Computed values

At the DFT-PBEsol level, Zr8N2O [C2/m] shows an average DOS within approximately ±0.4 eV of the Fermi level of 0.628 states/eV per atom.
According to EV93, the (110) surface of Mg4Pt2Ga3 [C2/m] (8.1 Å film) has a WF of 3.3 eV.
At the DFT-r2SCAN level, monoclinic VPt2SSe5 [Cm] (remark: doubtful: it includes the strain energy of another functional's geometry) shows an E_f of -0.6 eV/atom.
At the SevenNet-0 (machine-learned potential) level, a sulfur-on-arsenic substitution (next to 3 Al and 1 In) in triclinic In2Al4As3Sb3 [P1] (1 in every 6 substituted) shows a ΔE_sub of -0.3 eV.
At the DFT-PBEsol level, a germanium-on-gallium substitution in tetragonal Sc2AgGa [P4/mmm] (1 in every 8 substituted) shows a ΔE_sub of -0.3 eV.
At the DFT-HSE06 level, Si substituting for Ga in Ga2Se5 [I4/m] (1 in 8) (remark: doubtful: it includes the strain energy of another functional's geometry) shows a ΔE_sub of 1.7 eV.
At the r2SCAN+rVV10 level, a selenium-on-bromine substitution (site 1 of 2) in monoclinic Tl2ReBr6 [C2/m] (1 in every 24 substituted) (remark: not the ground state) shows a net magnetic moment of the simulation cell (spin only) of 11 μ_B and a maximum site-projected spin moment of 2.124 μ_B.
At the vdW-DF-C09 level, neutral aluminum on the arsenic site in monoclinic AlAsSe3 [C2/m] (supercell size: 30 atoms) shows a computed maximum gap around the Fermi energy of 0.849 eV and a computed energy gap between occupied and unoccupied states of 0.849 eV.
At the DFT-r2SCAN level, the (100) surface of AgHg2AlSe4 [I-42m] (6.0 Å film) shows a CBM depth below vacuum of 4.1 eV.
At the r2SCAN+SOC level, a neutral platinum monovacancy in tetragonal ScRhPt2 [P4/mmm] (32-atom cell, chemical potentials of the pure elements) shows a defect formation enthalpy ΔH_f of 2.5 eV.
According to r2SCAN+SOC, a zirconium-on-tantalum substitution (site 3 of 3) in tetragonal Ta5W3 [P4/mmm] (1 in every 20 substituted) has an average DOS within approximately ±0.4 eV of the Fermi level of 0.932 states/eV per atom.
According to PET-OMat-S (machine-learned potential), Te substituting for As (site 1 of 3) in In2Ga4As5Sb [C2] (1 in 10) has a ΔE_sub of 0.1 eV.